formula & space group & case & experimental value & theory & remark & result \\
\hline
brookite (TiO2) & - & (010) slab, thickness t = 4.6 Å & TiO2 (phase not stated): electron affinity = 4 eV & HSE & - & CBM depth below vacuum 4.2 eV \\
GaAlBAs3 & #156 & neutral Ga vacancy defect, supercell size: 24 atoms, reference: pure elements & - & optB88-vdW & doubtful: it includes the strain energy of another functional's geometry & formation energy 2.3 eV \\